DFT results

Crystal, Symmetry, System, Method, Remark, Surface energy [J/m2], experimental value
YPd2Ga, "Pnma, orthorhombic", "(1 0 0) surface, film thickness 3.6 Å", DFT-HSE06, doubtful: it includes the strain energy of another functional's geometry, 1.3, -
RbIrTe2, R-3m, "(11-20) surface, 8.2 Å film", DFT-HSE06, doubtful: it includes the strain energy of another functional's geometry, 0.6, -
Y6MoSb2, "P-62m, hexagonal", "(10-10) surface, film thickness 21.0 Å", DFT (LDA), doubtful: it includes the strain energy of another functional's geometry, 1.0, -
AuNiBi2, "P-3m1, trigonal", "(10-10) surface, film thickness 7.5 Å", DFT-HSE06, doubtful: it includes the strain energy of another functional's geometry, 0.5, -
NbMoN, "P4/nmm, tetragonal", "(1 0 0) surface, film thickness 7.7 Å", DFT-HSE06, doubtful: it includes the strain energy of another functional's geometry, 3.4, -
RbHS, P21/m, "(010) surface, 15.1 Å film", PBEsol+D3(BJ), doubtful: it includes the strain energy of another functional's geometry, 0.3, -
Nb3MoRu2, "P4/mmm, tetragonal", "(1 1 0) surface, film thickness 4.5 Å", DFT-r2SCAN, -, 2.4, -
TaW, Fd-3m, "(110) surface, 4.5 Å film", DFT-r2SCAN, -, 3.0, -
InBP2, "P3m1, trigonal", "(11-20) surface, film thickness 3.6 Å", DFT-r2SCAN, -, 0.1, -
ordered Mg0.8Cd0.2Te, "R3m, rhombohedral", "(11-20) surface, film thickness 6.8 Å", SCAN, doubtful: it includes the strain energy of another functional's geometry, 0.4, -
Mg3MoN4, "C2/m, monoclinic", "(1 1 0) surface, film thickness 11.2 Å", DFT-r2SCAN, -, 1.9, -
LaRu2GeP, I4mm, "(100) surface, 8.3 Å film", r²SCAN+SOC, -, 1.7, -
MnFeAl, "I4mm, tetragonal", "(1 0 0) surface, film thickness 9.3 Å", DFT-PBEsol, doubtful, 2.9, -
W6Ag, "C2/m, monoclinic", "(1 1 0) surface, film thickness 8.1 Å", DFT-r2SCAN, -, 3.4, -
Ti2Mo3, "R-3m, rhombohedral", "(11-20) surface, film thickness 11.0 Å", DFT (LDA), doubtful: it includes the strain energy of another functional's geometry, 2.8, -
CoPt2Ni3, "Cm, monoclinic", "(0 1 0) surface, film thickness 7.9 Å", r²SCAN+rVV10, doubtful: it includes the strain energy of another functional's geometry, 2.6, -
SrMg2Au, "Cmcm, orthorhombic", "(1 1 0) surface, film thickness 4.1 Å", DFT-r2SCAN, -, 0.7, -
Ba2H3I, "P-3m1, trigonal", "(11-20) surface, film thickness 8.9 Å", DFT (LDA), doubtful: it includes the strain energy of another functional's geometry, 0.5, -
ZnGaSnSb3, Imm2, "(100) surface, 8.8 Å film", DFT-r2SCAN, doubtful: it includes the strain energy of another functional's geometry, 0.6, -
half-Heusler ScNiSb, -, "(1 1 0) surface, film thickness 12.8 Å", PET-OMat-S (machine-learned potential), -, 1.3, -
Ba3Au2Ge4, "C2/m, monoclinic", "(1 1 0) surface, film thickness 8.3 Å", optB88-vdW, doubtful: it includes the strain energy of another functional's geometry, 0.7, -
Y4PtIn3, "P4/mmm, tetragonal", "(1 1 0) surface, film thickness 12.5 Å", PET-OMAD-S (machine-learned potential), -, 0.9, -
BaS3 (barium trisulfide), "Aea2, orthorhombic", "(1 0 0) surface, film thickness 13.7 Å", DFT-r2SCAN, -, 0.3, -
A15 iron, -, "(0 0 1) surface, film thickness 9.4 Å", CHGNet 0.3.0 (machine-learned potential), -, 1.6, Fe (Im-3m): mean surface energy = 2 J/m²
PdAu2Zn2, "R-3m, rhombohedral", "(10-11) surface, film thickness 10.8 Å", PET-OMat-S (machine-learned potential), -, 1.1, -
BaZrF6, Cmme, "(110) surface, 15.8 Å film", MACE-MPA-0+D3(BJ) (machine-learned potential), -, 0.5, -
MoCo2Al, "P4/mmm, tetragonal", "(1 1 0) surface, film thickness 3.8 Å", DFT-PBEsol, -, 2.8, -
Pb3Sn2S3Se2, "I4mm, tetragonal", "(1 1 0) surface, film thickness 11.8 Å", WC, doubtful: it includes the strain energy of another functional's geometry, 0.3, -
Y3Te2Se, I4/mmm, "(001) surface, 9.1 Å film", DFT (LDA), doubtful: it includes the strain energy of another functional's geometry, 0.4, -
CoPtNi2Al4, "P4mm, tetragonal", "(1 1 0) surface, film thickness 6.1 Å", PET-OMat-S (machine-learned potential), -, 1.5, -
V7Cr, "I4/mmm, tetragonal", "(1 0 0) surface, film thickness 6.2 Å", vdW-DF-C09, doubtful: it includes the strain energy of another functional's geometry, 3.2, -
simple cubic polonium, -, "(3 1 1) surface, film thickness 5.0 Å", DFT-HSE06, doubtful: it includes the strain energy of another functional's geometry, 0.3, -